1. Sr₃SiO₅ (tristrontium silicate) (space group I4/mcm, tetragonal): r2SCAN magnetic moment 0.0 μB per atom